Zr2Ta5NbO12 in P1 was studied in r2SCAN meta-GGA, where its mean bond length at the Ta site for 5-fold coordination equals 2.134 Å.
Within r2SCAN meta-GGA, ordered ZrTa0.5Nb2.5O6 in P1, No. 1 is found to have a mean bond length at the Ta site for 5-fold coordination of 2.117 Å.